{"formula": "gas-phase DEA reaction InHFCl + e⁻ → InHCl⁻ + F", "xc": "CCSD(T)//ωB97X-D3(BJ)", "remark": "not checked against measurements", "thermochemical threshold energy at 0 K [eV]": 2.61}
{"formula": "B-doped monoclinic Hf₀.₅Zr₀.₅O₂ (P21/c) with B on 12.5% of cation sites and charge-compensating vacancies on 3.12% of O sites", "case": "σ = 0, single SQS configuration, Hf₁₄Zr₁₄B₄O₆₂", "xc": "DFT-LDA", "mean static permittivity (at fixed strain)": 16.2, "lowest principal static permittivity (at fixed strain)": 14.2, "middle principal static permittivity (at fixed strain)": 16.8, "highest principal static permittivity (at fixed strain)": 17.8}
{"formula": "non-crystalline In–Ga–Zn oxide with [In]:[Ga]:[Zn] = 5:1:3", "case": "H atom (of a hydroxyl; nearest O at 0.966 and 2.44 Å; its O has In at 2.19 Å (which has 6 O), In at 2.21 Å (6 O), In at 2.44 Å (6 O)) at interstitial H (charge +1; as a hydroxyl; nearest metals Zn at 2.3 Å, In at 2.6 Å, In at 2.7 Å, In at 2.7 Å and Zn at 3.0 Å)", "xc": "LAK on r2SCAN geometries", "remark": "such values missed their lab check, which had only other elements; a learned potential made the glass", "quadrupole coupling C_Q of ²H [MHz]": 0.302, "field-gradient asymmetry η": 0.04}
{"formula": "InGaZnO4", "sg": "P2/m", "case": "Li on Zn's site next to a vacancy of O, Ga and Zn ordered in rows, charge 0, spin 1/2, on the O site with 3 In and 1 Zn at a mean 2.12 Å, about Cs symmetry, nucleus: In with 5 O at 2.13 to 2.21 Å, 3.38 Å from the atom with the most spin, mean of 2 alike", "xc": "r2SCAN on HSE06 geometries", "remark": "this charge is never the stable one; the isotropic part lacks core polarization", "isotropic ¹¹⁵In hyperfine coupling a [MHz]": 946, "axial ¹¹⁵In hyperfine coupling b (A∥ = a + 2b) [MHz]": 26.3}
{"formula": "low-density amorphous form of SiO₂", "case": "one Ne atom, one amorphous cell, at its Si8O8 ring bottleneck, nearest atom 2.29 Å from the center in the gas-free matrix, minimum penetrant–matrix distance Ne–O 2.51 Å", "xc": "transition-state theory on r2SCAN+rVV10", "remark": "not checked against measurements; the glass is a bond-switching model; may be far too high, as there is hardly a barrier; uncertain by an order of magnitude or more; a real film may be far more permeable", "log10 of the permeability in mol/(m s Pa) (that cell's, dilute gas, 25 °C)": -15.8, "log10 of the permeability in mol/(m s Pa) (that cell's, dilute gas, 200 °C)": -14.9, "log10 of the permeability in mol/(m s Pa) (that cell's, dilute gas, 400 °C)": -14.5, "log10 of the permeability in mol/(m s Pa) (that cell's, dilute gas, 900 °C)": -14.0}
{"formula": "H-covered GaN(0001)-2×2 with N adatoms", "case": "reaction H* + H* → H2(g) (recombinative desorption) at an adatom and the nearest rest atom (N-H and Ga-H), 1.05 nm² cell", "xc": "rev-vdW-DF2//r2SCAN+rVV10", "remark": "r2SCAN+rVV10 missed its lab check on barriers", "activation barrier [eV]": 2.89, "reverse barrier (from the adsorbed products) [eV]": 0.23}
{"formula": "Ti-substituted Hf₀.₅Zr₀.₅O₂ with the tetragonal P42/nmc structure and an Ti cation fraction of 6.25%", "case": "polar-phase (001) in-plane lattice, ε_∥ = 0%, this phase in its lowest-energy epitaxial orientation, single quasirandom Hf₁₅Zr₁₅Ti₂O₆₄ supercell", "xc": "DFT-LDA", "remark": "the same calculation in r2SCAN+rVV10 missed its lab check", "energy relative to the polar Pca21 film [meV per formula unit]": 38.7}
{"formula": "gaseous SiHBr2⁺", "case": "singlet, cation of: dibromosilyl radical", "xc": "ωB97X-D3(BJ)", "Si-H distance [Å]": 1.464, "Si-Br distance (center to ligand) [Å]": 2.097, "Br-Si-Br angle [degrees]": 121, "Br-Si-H angle [degrees]": 119}